Simulation summary

DFT (LDA) predicts that the (11-20) surface of InGa2AlSb4 in P3m1 (6.6 Å film) has an ionization potential of 5.08 eV.
DFT (PBEsol) gives a (100) slab of In₄AlAs₅ in I4̄m2 (8.5 Å slab) an ionization potential of 4.97 eV.
r2SCAN+D4 predicts that a sheet of Bi4InSbTe9 in Cm (1 layer) (remark: doubtful) has an ionization potential of 5.39 eV.
HSE06@PBE predicts that a (110) slab of cubic boron arsenide in F4̄3m (21.9 Å slab) has an ionization potential of 5.38 eV.